Calculated properties

YScAlInN4 (Pmm2) / r²SCAN / hole effective mass mh* harmonically averaged over directions 0.605 m₀